DFT results

Crystal	Space group	System	Functional	Vacuum work function [eV]
Hf2Co3Si4	P21/c	(001) surface, 9.6 Å film	PBEsol	4.54
NiCoFe3	#99	(110) facet, d_slab = 6.9 Å	PBEsol	4.72
InCuRhNb	#216	(110) facet, d_slab = 4.4 Å	vdW-DF3-opt2	4.55
AlRu2Sc3	#123	(101) facet, d_slab = 6.1 Å	r²SCAN	3.62